Within DFT-PBEsol, fluorine diffusion along the Σ=13 (510)[001] symmetric tilt boundary of body-centred cubic W (remark: the same calculation in r2SCAN missed its lab check) is found to have an interstitial F Em ∥ [001] of 0.63 eV and an interstitial F Em ∥ [15̄0] of 3.43 eV.

F diffusion along the coincidence interface of Rh(111) with β-Si₃N₄(0001) (25:3 coincidence cell, rotation angle 30°, Si₃N₄ strained by 2% and 2%) was studied in RPBE (remark: the same calculation in r2SCAN missed its lab check; an idealized interface; metastable, as the host can rebuild around the defect), where its interstitial F Em ∥ [1̄01] equals 1.62 eV and its interstitial F Em ∥ [12̄1] equals 1.62 eV.